Simulation summary

InPd$_4$Sc (space group #12) by r²SCAN → absorptive part of the interband relative permittivity at 0.5 eV 31, absorptive part of the interband relative permittivity at 0.75 eV 45, absorptive part of the interband relative permittivity at 1 eV 33, absorptive part of the interband relative permittivity at 1.25 eV 28, absorptive part of the interband relative permittivity at 1.5 eV 27, absorptive part of the interband relative permittivity at 2 eV 19
NiSe$_5$Ta (space group #63) by r²SCAN+rVV10 → absorptive part of the interband relative permittivity at 3 eV 7.1, absorptive part of the interband relative permittivity at 5 eV 7.9
Bi4Au3O12 (space group Im-3) by r²SCAN → absorptive part of the interband relative permittivity at 3 eV 4.2, absorptive part of the interband relative permittivity at 5 eV 4.5
Ge$_2$Nb$_2$Y (space group #139) by r²SCAN → absorptive part of the interband relative permittivity at 0.5 eV 20, absorptive part of the interband relative permittivity at 0.75 eV 19, absorptive part of the interband relative permittivity at 1 eV 17, absorptive part of the interband relative permittivity at 1.25 eV 19, absorptive part of the interband relative permittivity at 1.5 eV 22, absorptive part of the interband relative permittivity at 2 eV 25
MoTa$_2$Ti$_6$ (space group #147) by r²SCAN → absorptive part of the interband relative permittivity at 3 eV 19, absorptive part of the interband relative permittivity at 5 eV 11
MoNbTi (space group #107) by r²SCAN → absorptive part of the interband relative permittivity at 0.5 eV 144, absorptive part of the interband relative permittivity at 0.75 eV 54, absorptive part of the interband relative permittivity at 1 eV 29, absorptive part of the interband relative permittivity at 1.25 eV 26, absorptive part of the interband relative permittivity at 1.5 eV 35, absorptive part of the interband relative permittivity at 2 eV 28
Ag$_4$Ca$_3$Mg$_4$ (space group #71) by r²SCAN → absorptive part of the interband relative permittivity at 0.5 eV 131, absorptive part of the interband relative permittivity at 0.75 eV 71, absorptive part of the interband relative permittivity at 1 eV 38, absorptive part of the interband relative permittivity at 1.25 eV 24, absorptive part of the interband relative permittivity at 1.5 eV 13, absorptive part of the interband relative permittivity at 2 eV 6.5
Ba$_4$CuRhZn$_2$ (space group #187) by r²SCAN+rVV10 → absorptive part of the interband relative permittivity at 0.5 eV 55, absorptive part of the interband relative permittivity at 0.75 eV 34, absorptive part of the interband relative permittivity at 1 eV 27, absorptive part of the interband relative permittivity at 1.25 eV 27, absorptive part of the interband relative permittivity at 1.5 eV 15, absorptive part of the interband relative permittivity at 2 eV 10
Hf3GeN2 (space group P63/mmc) by r²SCAN → absorptive part of the interband relative permittivity at 0.5 eV 55, absorptive part of the interband relative permittivity at 0.75 eV 50, absorptive part of the interband relative permittivity at 1 eV 39, absorptive part of the interband relative permittivity at 1.25 eV 38, absorptive part of the interband relative permittivity at 1.5 eV 37, absorptive part of the interband relative permittivity at 2 eV 31
Ir$_4$RhTi$_5$ (space group #123) by r²SCAN → absorptive part of the interband relative permittivity at 3 eV 24, absorptive part of the interband relative permittivity at 5 eV 14
AsTi (space group #194) by r²SCAN → absorptive part of the interband relative permittivity at 3 eV 15, absorptive part of the interband relative permittivity at 5 eV 8.7
Ni$_2$Y$_3$Zn (space group #123) by r²SCAN → absorptive part of the interband relative permittivity at 0.5 eV 82, absorptive part of the interband relative permittivity at 0.75 eV 37, absorptive part of the interband relative permittivity at 1 eV 29, absorptive part of the interband relative permittivity at 1.25 eV 18, absorptive part of the interband relative permittivity at 1.5 eV 12, absorptive part of the interband relative permittivity at 2 eV 8.7